Computed values

Crystal & Space group & System & Method & Remark & Result \\
\hline
N_O in amorphous In-Ga-Zn-O (In:Ga:Zn = 4:1:1) & - & oxygen position formerly bound to four indium atoms at 2.14, 2.18, 2.24 and 2.40 Å, Fermi level at the bottom of the conduction band, relative to half a molecule each of N$_2$ and O$_2$ & HSE06 & a learned potential made the glass; not checked against measurements, and a related check on crystals missed; a single hole may be bound too weakly; one site in one model & formation energy (charge 0) 4.81 eV \\
amorphous oxide with a metal composition of In:Ga:Zn = 2:2:1 & - & O atom (bonded to 1 In and 2 Ga at 1.83 to 2.06 Å), pristine structure from quench run 2 & r2SCAN with semicore states & such values missed their lab check; a learned potential made the glass & quadrupole coupling C_Q of ¹⁷O 4.89 MHz \\
the reaction Ta(HBr)(NH)Br2* → Ta(NH)Br2* + HBr* on N-terminated ε-TaN(10-11) & - & - & RPBE//rev-vdW-DF2 & this method puts whole depositions too far uphill & reaction energy (each species adsorbed separately) -0.44 eV \\
heavily phosphorus-doped 3C-SiC (F-43m, doping concentration 1.8×10²¹ cm⁻³, 3.7% Si-site substitution) & - & periodic dopants in the neutral charge state, lattice vectors of the r2SCAN-relaxed undoped host, spin-orbit effects omitted & LAK on r2SCAN geometries & not checked against measurements & shift of the valence band edge on doping (aligned at the host's cores) -0.056 eV; spectral weight kept by the valence band edge 98 %; share of the valence band edge on P 0.7 %; shift of the conduction band edge on doping (aligned at the host's cores) -0.123 eV; spectral weight kept by the conduction band edge 99 %; share of the conduction band edge on P 6.1 % \\
bond scission of adsorbed CH$_3$CHO that gives CH$_3$CO* and H* on ruthenium (0001) & - & - & rev-vdW-DF2 & this method missed its lab check & activation barrier from the adsorbed reactant 0.06 eV; energy of the transition state relative to the gas-phase reactant -1.16 eV \\
monoclinic HfO$_2$ & - & carbon-hydrogen pair (C$_\text{O}$–H$_\text{i}$), charge -1, at a 4-fold site of O, C1 symmetry, atom: the defect's H, with 1 C and 3 Hf as neighbours & r²SCAN & - & single-atom (Einstein) wavenumber (stiffest axis, with all other atoms held) 2810 cm-1; single-atom (Einstein) wavenumber (middle axis, with all other atoms held) 1092 cm-1; single-atom (Einstein) wavenumber (softest axis, with all other atoms held) 540 cm-1 \\
N$_2$ adsorbed on the hydroxylated (10$\bar{1}$0) surface of wurtzite ZnO carrying 3.0 terminal OH, 3.0 bridging OH and 3.0 H$_2$O per nm² & - & intact molecule, surface coverage 0.75 nm^-2 & ωB97M-V//r2SCAN+rVV10 & not checked against measurements & adsorption energy (negative if bound) -0.17 eV \\
the reaction Al(N(CH3)2)2* + TiI4* → Al(N(CH3)2)2I* + TiI3* on Al-terminated γ-TiAl(110) & - & - & rev-vdW-DF2 & the program warned about an electronic state; close to its periodic image, so may depend on the cell's size & Ti-I distance in the transition state (breaking bond) 3.66 Å; Al-I distance in the transition state (forming bond) 3.18 Å; magnitude of the transition state's imaginary frequency (rigid slab) 46 cm-1; net Bader charge on the adsorbate in the transition state -2.11 e \\
MoO$_2$I$_2$ + Si$_2$H$_6$ → MoH(O)$_2$I + SiH$_3$SiH$_2$I (gas-phase ligand exchange) & - & - & CCSD(T)//ωB97X-D3(BJ) & not checked against measurements & reaction enthalpy at 298 K 60.6 kJ/mol \\
HF* + * → F* + H* on Si-terminated CoSi$_2$(111), with * a surface site & - & - & optB88-vdW//rev-vdW-DF2 & not checked against measurements & reaction energy (each species adsorbed separately) -1.23 eV \\
non-crystalline InGaZnO$_4$ formed by cooling at 270 kelvin per picosecond & - & O atom (bonded to 1 In, 1 Ga and 2 Zn; 3.72 Å from the defect) at interstitial H (charge -1; as a hydroxyl; nearest metals Ga at 2.5 Å, Ga at 2.6 Å, Zn at 2.6 Å, In at 2.7 Å and Ga at 2.8 Å) & r²SCAN & such values missed their lab check; a learned potential made the glass; it may ionize in a larger cell; metals trap two of the electrons, and in HSE06 such forms are almost never as stable as charge +1; includes a lasting rearrangement of the glass & quadrupole coupling C_Q of ¹⁷O -3.92 MHz; field-gradient asymmetry η 0.34 \\
alpha-quartz SiO$_2$ & P3$_2$21, #154 & phosphorus-fluorine pair (P$_\text{Si}$–F$_\text{i}$), spin-1/2 center with charge +1 and roughly C1 symmetry & r2SCAN on HSE06 geometries & HSE06, which gave the structure, may spread the hole too far & net spin on all the F atoms 0.01 electrons; net spin on all the O atoms 1.00 electrons; net spin on all the P atoms 0.00 electrons; net spin on all the Si atoms -0.01 electrons \\
amorphous Ga-Zn oxide (Ga:Zn = 2:1) & - & O atom (bonded to 3 Ga; 2.22 Å from the defect) at an O vacancy holding two H (charge +2; as one H on metal and a hydroxyl; the missing O was bonded to 3 Ga; nearest metals Ga at 1.6 Å, Ga at 2.0 Å, Ga at 2.3 Å, Zn at 3.1 Å and Ga at 3.2 Å) & r²SCAN & such values missed their lab check; a learned potential made the glass & quadrupole coupling C_Q of ¹⁷O 5.52 MHz; field-gradient asymmetry η 0.54 \\
a shorted capacitor of wurtzite GaN (0001) between Hf(0001) electrodes & - & 8 cation planes thick, hcp Hf strained to fit the film, single domain, planes counted from the interface that the polarization points away from & r2SCAN+rVV10 & not checked against measurements; an interface reacted & density of states at the Fermi level in cation plane 1 0.14 per eV per cation; density of states at the Fermi level in cation plane 2 0.011 per eV per cation; density of states at the Fermi level in cation plane 3 0.0014 per eV per cation; density of states at the Fermi level in cation plane 4 0.00041 per eV per cation; density of states at the Fermi level in cation plane 5 0.0019 per eV per cation; density of states at the Fermi level in cation plane 6 0.015 per eV per cation \\
β-Ga2O3 & C2/m & Sb on Ga's site, charge 0, on the Ga site with 6 O at 1.94 to 2.07 Å, atom: Sb with 6 O at 2.12 to 2.37 Å, part of the defect & r²SCAN & - & Bader charge of Sb (ground state) 2.07 e \\
neutral Mg atom interacting with a neutral Kr atom in vacuum & - & different orbitals for different spins, lowest state found & scalar-relativistic r2SCAN & - & net number of unpaired spins (1.1 Å apart) 0.00; net number of unpaired spins (1.2 Å apart) 0.00; net number of unpaired spins (1.3 Å apart) 0.00; net number of unpaired spins (1.4 Å apart) 0.00; net number of unpaired spins (1.5 Å apart) 0.00; net number of unpaired spins (1.6 Å apart) 0.00 \\